Calculated properties

With DFT-r2SCAN, we obtain for CaCrO₄ in No. 141 an rms displacement of Ca along c at 298 K of 0.080 Å, a u_rms,⊥c(Ca, 298 K) of 0.096 Å, an rms displacement of Cr along c at 298 K of 0.070 Å, a u_rms,⊥c(Cr, 298 K) of 0.089 Å, an rms displacement of O along c at 298 K of 0.100 Å and a u_rms,⊥c(O, 298 K) of 0.124 Å.